Calculated properties

| Formula | Symmetry | Functional | Result |
|---|---|---|---|
| orthorhombic Ta2TiN3 | #38 | r²SCAN | crystal density 11.96 g/cm^3; average distance from each atom to its closest neighbor 2.192 Å; lattice parameter along the a axis 2.825 Å; b 2.923 Å; c-axis length 15.19 Å; mean bond length between the Ti site and its 6 nearest neighbours 2.197 Å |
| Ru3Pt | Pm-3m | r²SCAN | crystal density 14.88 g/cm^3; average distance from each atom to its closest neighbor 2.699 Å; lattice parameter along the a axis 3.817 Å; mean bond length between the Ru site and its 12 nearest neighbours 2.699 Å |